InGaZnO4 (amorphous, quench rate = 3 K/ps), O atom (bonded to 1 In, 1 Ga and 1 Zn at 1.83 to 2.07 Å), defect-free, melt-quenched sample 8 by r²SCAN with semicore states (remark: such values missed their lab check; a learned potential made the glass; the sign means little, as η is near 1) -> C_Q (e²qQ/h) of ¹⁷O 2.98 MHz